DFT results

| formula | space group | theory | result |
|---|---|---|---|
| VPd6Tl | P4/mmm | DFT-r2SCAN | magnetic moment 0.0 μB per atom |
| YMgSi3 | Cmcm | DFT-r2SCAN | absorption of a small sphere in water (400 to 700 nm) 16 μm²/μm³; absorption of a small sphere in water (700 to 1350 nm) 4.8 μm²/μm³ |
| MnPd7Te2 | I4/mmm | DFT-r2SCAN | mean interband ε2 from 800 to 2500 nm 40 |
| Ta5Nb4Ru | P4/mmm | DFT-r2SCAN | states at Fermi level with spin-orbit coupling 1.03 per eV per atom; cohesive energy with spin-orbit coupling 7.02 eV/atom |
| Ca3AgAl3Sn2 | P-62m | DFT-r2SCAN | shear modulus 41.6 GPa; Young's modulus 100 GPa; Poisson ratio 0.20; density 4.31 g/cm³; hydrostatic bulk modulus 56.1 GPa; universal anisotropy index 0.21 |
| Sc7PS5 | Cmcm | DFT-r2SCAN | resistivity times mean free path along worst axis 37.4 ×10⁻¹⁶ Ω m²; spin polarisation of current 9 % |
| Mg2Ag3Ga3 | Pmmm | DFT-r2SCAN | width of hyperbolic range 0.00 eV; mean interband ε2 from 800 to 2500 nm 50 |
| RbRu(NH3)6(ClO4)2Cl2 | R-3 | r2SCAN+rVV10 shifted to the HSE06 gap | onset of direct absorption at 1 per μm 4.57 eV; calculated onset above band gap 1.79 eV; onset of direct absorption at 10 per μm 8.24 eV; direct absorption at 589 nm 0.00 per μm; efficiency of an ideal solar cell 0.5 μm thick by direct absorption 0.2 % |
| Ru3Ir | Pmmn | DFT-r2SCAN | plasma frequency 7.76 eV; rms Fermi velocity 6.41 ×10⁵ m/s; resistivity times mean free path 5.52 ×10⁻¹⁶ Ω m²; lowest plasma frequency 7.52 eV; highest plasma frequency 8.11 eV; resistivity times mean free path along best axis 4.81 ×10⁻¹⁶ Ω m² |
| Ti8VSb2 | Immm | DFT-r2SCAN | states at the Fermi level per eV per atom of its element (Ti 3d) 0.81; states at the Fermi level per eV per atom of its element (V 3d) 0.53; states at the Fermi level per eV per atom of its element (Sb 5s) 0.009; states at the Fermi level per eV per atom of its element (Sb 5p) 0.081 |
| Fr2PuO2Br4 | P21/c | r2SCAN+U | sizes of spin moments (with spin-orbit coupling, Pu) 1.51 μB; net spin moment (with spin-orbit coupling) 1.86 μB per formula unit |
| Cs3Pb2PaTe6 | C2/m | r2SCAN+rVV10 | distance to the next valence band 0.15 eV |